DFT results

| Crystal | Symmetry | Case | Functional | E_vac − EF [eV] |
|---|---|---|---|---|
| Mo3V(010) slab | Immm, no. 71 | thickness t = 4.4 Å | HSE12s | 4.47 |